CaF2 (space group Fm-3m), fluorite-type structure, in tension along [110], other stresses relaxed / r2SCAN (remark: past the first instability in r2SCAN) / Ca-F bond length (most elongated bond of this type) under a tensile strain of 12.5% 2.527 Å / Ca-F bond length (most elongated bond of this type) under a tensile strain of 15% 2.568 Å / Ca-F bond length (most elongated bond of this type) under a tensile strain of 17.5% 2.610 Å / Ca-F bond length (most elongated bond of this type) under a tensile strain of 20% 2.652 Å / Ca-F bond length (most elongated bond of this type) under a tensile strain of 22.5% 2.696 Å / Ca-F bond length (most elongated bond of this type) under a tensile strain of 25% 2.741 Å